Simulation summary

Calculations on the CuGaSi₂As₄ (102) surface (I4̄2m, no. 121) with r2SCAN yield a surface energy of 0.74 J/m2.